Calculated properties

Formula & System & Theory & Remark & Result \\
\hline
amorphous In-Zn oxide (In:Zn = 5:1) & In atom (neighbours O at 2.11, 2.12, 2.17, 2.24 and 2.39 Å; H at 1.81 Å; nearest metal In at 3.29 Å; 1.81 Å from the defect) at interstitial H (charge -1; as H on metal; nearest metals In at 1.8 Å, In at 2.1 Å, In at 2.8 Å, In at 3.1 Å and In at 3.2 Å) & r2SCAN & such values missed their lab check, which had only other elements; a learned potential made the glass; usually not the lowest form at this charge & quadrupole coupling C_Q of ¹¹⁵In 159 MHz; field-gradient asymmetry η 0.24 \\
amorphous phase of In-Ga-Zn-O with 4:1:1 cation stoichiometry & In atom (bonded to 6 O; 3.21 Å from the defect) at interstitial H (charge -1; as a hydroxyl; nearest metals In at 2.6 Å, In at 2.7 Å, In at 2.8 Å, Zn at 3.2 Å and In at 3.2 Å) & LAK on r2SCAN geometries & such values missed their lab check, which had only other elements; a learned potential made the glass; it may ionize in a larger cell; metals trap two of the electrons, and in HSE06 such forms are almost never as stable as charge +1 & quadrupole coupling C_Q of ¹¹⁵In 144 MHz \\
amorphous In-Zn-O with In:Zn = 2:1 & In atom (bonded to 5 O at 2.03 to 2.23 Å), defect-free quenched configuration #5 & r2SCAN & such values missed their lab check, which had only other elements; a learned potential made the glass & quadrupole coupling C_Q of ¹¹⁵In -225 MHz; field-gradient asymmetry η 0.33 \\
amorphous In-Ga-Zn oxide (In:Ga:Zn = 2:3:1) & In atom (bonded to 6 O at 2.12 to 2.36 Å), defect-free, quenched sample 3 & r2SCAN & such values missed their lab check, which had only other elements; a learned potential made the glass & quadrupole coupling C_Q of ¹¹⁵In 224 MHz; field-gradient asymmetry η 0.24 \\
amorphous In-Ga oxide (In:Ga = 2:1) & In atom (bonded to 6 O at 2.14 to 2.35 Å), defect-free, quenched sample 8 & HSE06 on r2SCAN geometries & such values missed their lab check, which had only other elements; a learned potential made the glass; the sign means little, as η is near 1 & quadrupole coupling C_Q of ¹¹⁵In 185 MHz \\
amorphous phase of In-Ga-Zn-O with 10:1:1 cation stoichiometry & In atom (bonded to 5 O at 2.06 to 2.31 Å), defect-free quenched configuration #7 & r2SCAN & such values missed their lab check, which had only other elements; a learned potential made the glass; the sign means little, as η is near 1 & quadrupole coupling C_Q of ¹¹⁵In 133 MHz; field-gradient asymmetry η 0.94 \\
amorphous phase of In-Ga-Zn-O with 3:2:1 cation stoichiometry & In atom (bonded to 5 O at 2.00 to 2.32 Å), defect-free quenched configuration #5 & r2SCAN & such values missed their lab check, which had only other elements; a learned potential made the glass & quadrupole coupling C_Q of ¹¹⁵In -293 MHz; field-gradient asymmetry η 0.86 \\
amorphous phase of In-Ga-Zn-O with 3:1:1 cation stoichiometry & In atom (bonded to 5 O; 3.70 Å from the defect) at an O vacancy holding one H (charge +1; as H on metal; the missing O was bonded to 2 In and 2 Zn; nearest metals Zn at 1.9 Å, Zn at 1.9 Å, In at 2.1 Å, In at 2.5 Å and Zn at 3.7 Å) & r2SCAN & such values missed their lab check, which had only other elements; a learned potential made the glass & quadrupole coupling C_Q of ¹¹⁵In 129 MHz; field-gradient asymmetry η 0.67 \\
amorphous In-Ga oxide (In:Ga = 1:1) & In atom (with a share of the trapped electrons; neighbours O at 2.20, 2.27, 2.37 and 2.40 Å; nearest metal Ga at 3.19 Å; 1.95 Å from the defect) at an O vacancy (charge 0; the missing O was bonded to 2 In and 2 Ga; nearest metals In at 2.0 Å, Ga at 2.0 Å, Ga at 2.4 Å, In at 2.9 Å and In at 3.4 Å) & HSE06 on r2SCAN geometries & such values missed their lab check, which had only other elements; a learned potential made the glass & quadrupole coupling C_Q of ¹¹⁵In 170 MHz; field-gradient asymmetry η 0.58 \\
am-In$_2$O$_3$ & In atom (bonded to 6 O; to 7 O without the defect; 2.39 Å from the defect) at an O vacancy holding one H (charge +1; as H on metal; the missing O was bonded to 4 In; nearest metals In at 2.0 Å, In at 2.4 Å, In at 2.5 Å, In at 2.6 Å and In at 3.4 Å) & LAK on r2SCAN geometries & such values missed their lab check, which had only other elements; a learned potential made the glass & quadrupole coupling C_Q of ¹¹⁵In 168 MHz \\
amorphous phase of In-Ga-Zn-O with 2:1:2 cation stoichiometry & In atom (bonded to 6 O; to 5 O without the defect; 2.72 Å from the defect) at an O vacancy (charge 0; the missing O was bonded to 2 In and 1 Zn; nearest metals In at 1.9 Å, Zn at 2.3 Å, Zn at 2.6 Å, In at 2.7 Å and Zn at 3.2 Å) & HSE06 on r2SCAN geometries & such values missed their lab check, which had only other elements; a learned potential made the glass; it may ionize in a larger cell & quadrupole coupling C_Q of ¹¹⁵In 315 MHz \\
amorphous phase of In-Ga-Zn-O with 5:1:3 cation stoichiometry & In atom (bonded to 6 O at 2.10 to 2.47 Å), defect-free quenched configuration #6 & r2SCAN & such values missed their lab check, which had only other elements; a learned potential made the glass & quadrupole coupling C_Q of ¹¹⁵In 215 MHz; field-gradient asymmetry η 0.66 \\
amorphous phase of In-Ga-Zn-O with 2:1:3 cation stoichiometry & In atom (bonded to 5 O at 2.06 to 2.28 Å), defect-free quenched configuration #5 & HSE06 on r2SCAN geometries & such values missed their lab check, which had only other elements; a learned potential made the glass & quadrupole coupling C_Q of ¹¹⁵In -201 MHz \\